Simulation summary

Formula; Space group; Functional; Mean atomic volume [Å³/atom]
Ti3HfCN3; P4mm, No. 99; r2SCAN; 10.3